gaseous RhCl(CO)2, 10 Pa in 100 Pa of N2 by r2SCAN-D4//PBE0-D3(BJ) (remark: not checked against measurements) -> log10 of the equilibrium monomer fraction at 100 °C, per formula unit -9.1, log10 of the equilibrium monomer fraction at 200 °C, per formula unit -5.6, log10 of the equilibrium monomer fraction at 300 °C, per formula unit -3.4, log10 of the equilibrium monomer fraction at 400 °C, per formula unit -1.8
gaseous NbI5, 10 Pa in 100 Pa of N2 by PBE0-D3(BJ) (remark: not checked against measurements) -> log10 of the equilibrium monomer fraction at 100 °C, per formula unit 0.0, log10 of the equilibrium monomer fraction at 200 °C, per formula unit 0.0, log10 of the equilibrium monomer fraction at 300 °C, per formula unit 0.0, log10 of the equilibrium monomer fraction at 400 °C, per formula unit 0.0
gaseous TaI5, 10 Pa in 100 Pa of N2 by ωB97M(2)//PBE0-D3(BJ) (remark: not checked against measurements) -> log10 of the equilibrium monomer fraction at 100 °C, per formula unit 0.0, log10 of the equilibrium monomer fraction at 200 °C, per formula unit 0.0, log10 of the equilibrium monomer fraction at 300 °C, per formula unit 0.0, log10 of the equilibrium monomer fraction at 400 °C, per formula unit 0.0
gaseous TiI4, 10 Pa in 100 Pa of N2 by ωB97M(2)//PBE0-D3(BJ) (remark: not checked against measurements) -> log10 of the equilibrium monomer fraction at 100 °C, per formula unit 0.0, log10 of the equilibrium monomer fraction at 200 °C, per formula unit 0.0, log10 of the equilibrium monomer fraction at 300 °C, per formula unit 0.0, log10 of the equilibrium monomer fraction at 400 °C, per formula unit 0.0